Computed values

Compound	Space group	Functional	Result	measured
KPd2O3	R-3m	HSE06 hybrid DFT	calculated Eg (direct) 2.10 eV; calculated SOC-corrected band gap 1.71 eV; calculated smallest direct gap including spin–orbit coupling (SOC) 2.09 eV	-
GdO6PtSb	P312	HSE06 hybrid DFT	calculated Eg (direct) 4.22 eV; calculated SOC-corrected band gap 4.07 eV	-
AlAs	P42/mnm	r2SCAN meta-GGA	calculated Eg (direct) 2.00 eV	AlAs (F-43m): smallest direct gap 3.13 eV
CsC4O3N2H4I	P-1	HSE06 hybrid DFT	calculated Eg (direct) 3.87 eV; calculated SOC-corrected band gap 3.61 eV; calculated smallest direct gap including spin–orbit coupling (SOC) 3.61 eV	-
F12MnP2	P-1	HSE06 hybrid DFT	calculated Eg (direct) 7.36 eV	-
GaLaO8P2	P-3	r2SCAN meta-GGA	calculated Eg (direct) 4.94 eV	-
C18H17BrO2S	P-1	HSE06 hybrid DFT	calculated Eg (direct) 4.57 eV; calculated SOC-corrected band gap 4.55 eV	-
ClInO3Se	Pbca	HSE06 hybrid DFT	calculated Eg (direct) 5.01 eV; calculated SOC-corrected band gap 5.01 eV	-
K3Ce3PuO8	R-3m	r²SCAN+U	calculated Eg (direct) 0.20 eV; calculated SOC-corrected band gap 0.18 eV	-
BiNa6O6Rb	R-3m	HSE06 hybrid DFT	calculated Eg (direct) 2.68 eV; calculated SOC-corrected band gap 2.68 eV; calculated smallest direct gap including spin–orbit coupling (SOC) 2.71 eV	-
MnPaSe3	Cmcm	r2SCAN meta-GGA	calculated Eg (direct) 0.40 eV; calculated SOC-corrected band gap 0.10 eV	-
half-Heusler TiNiPb	F-43m	HSE06 hybrid DFT	calculated Eg (direct) 1.49 eV; calculated SOC-corrected band gap 0.44 eV; calculated smallest direct gap including spin–orbit coupling (SOC) 1.21 eV	-
Cl6HgIrTl	P312	HSE06 hybrid DFT	calculated Eg (direct) 3.17 eV; calculated SOC-corrected band gap 2.49 eV; calculated smallest direct gap including spin–orbit coupling (SOC) 2.74 eV	-
LaO3Y	P21/m	HSE06 hybrid DFT	calculated Eg (direct) 4.21 eV; calculated SOC-corrected band gap 4.20 eV	-
Al10B12Ba8O41	P-1	HSE06 hybrid DFT	calculated Eg (direct) 6.25 eV; calculated SOC-corrected band gap 6.25 eV	-
AgF6HSr	P-1	HSE06 hybrid DFT	calculated Eg (direct) 3.95 eV; calculated SOC-corrected band gap 3.93 eV	-
O9Sr3TiV2	C2	HSE06 hybrid DFT	calculated Eg (direct) 2.02 eV	-
CaO2Tl2	R-3m	HSE06 hybrid DFT	calculated Eg (direct) 2.33 eV; calculated SOC-corrected band gap 2.26 eV; calculated smallest direct gap including spin–orbit coupling (SOC) 2.27 eV	-
NaBrF2	P63/mmc	HSE06 hybrid DFT	calculated Eg (direct) 3.15 eV; calculated SOC-corrected band gap 2.98 eV; calculated smallest direct gap including spin–orbit coupling (SOC) 2.98 eV	-
Ba3In2MoO9	Immm	HSE06 hybrid DFT	calculated Eg (direct) 3.00 eV; calculated SOC-corrected band gap 2.94 eV	-
C4H7CuNO5	P21/c	HSE06 hybrid DFT	calculated Eg (direct) 4.33 eV	-
C18H10N2O2S2	Cc	HSE06 hybrid DFT	calculated Eg (direct) 2.36 eV; calculated SOC-corrected band gap 2.35 eV	-
Hg3Nb2(SO4)F10	Fdd2	HSE06 hybrid DFT	calculated Eg (direct) 3.29 eV; calculated SOC-corrected band gap 3.30 eV; calculated smallest direct gap including spin–orbit coupling (SOC) 3.32 eV	-
AsO3Y	R-3	HSE06 hybrid DFT	calculated Eg (direct) 5.71 eV; calculated SOC-corrected band gap 5.63 eV	-